First-principles data

When UV<sub>2</sub>O<sub>6</sub> in P-31m is calculated with DFT-r2SCAN, the maximum atomic magnetic moment μ<sub>max</sub> is 1.13 μB, the magnetization is 0.45 T and the energy by which FM order is favored over the best competing order is 6 meV per magnetic atom.